Calculations on Ba4SbTe2Cl [I4/mmm, #139] (constrained to the Sr4SbTe2Cl lattice) with r2SCAN meta-GGA yield a calculated bandgap of 0.4 eV. Calculations on Ti3N [R-3c] with BLYP yield a cell volume per atom of 14 Å^3/atom. Calculations on GaAl2P3 [I-4m2] with SOGGA11-X (remark: doubtful: the pseudopotential, basis or grid may have caused an error) yield a calculated E_g (direct) of 4.345 eV. With PET-MAD-S 1.6 (machine-learned potential), we obtain for MoPt [Pmma] (+1% uniaxial strain along [001]) a minimum optical phonon frequency ω_min at the Γ point (imaginary modes negative) of 88.96 cm⁻¹. With GGA-PBEsol, we obtain for ordered Sc0.25Al0.75N [P3m1, #156] (-3% (0001) biaxial strain) a calculated E_g (direct) of 2.895 eV. Calculations on CrMn2Ni [Fm-3m, #225] (+3.6% (001) biaxial strain) with GGA-PBEsol (remark: doubtful) yield a magnetic moment per atom of 1.0 Bohr magnetons per atom. With HSE06 hybrid DFT, we obtain for GeTi2SiSb2 [P-4m2] a calculated bandgap of 0.0 eV. With r2SCAN meta-GGA, we obtain for FrRb2TaO4 [I-42m, #121] (-2% (001) biaxial strain) a length of lattice vector a of 6.691 Å, a c-axis lattice parameter of 8.502 Å, a density of 5.574 g/cm3, an avg. NN distance r_NN of 2.264 Å, a shortest bond length from Rb to its first coordination sphere of 2.729 Å and a longest center-to-vertex distance in the Rb coordination polyhedron of 2.729 Å.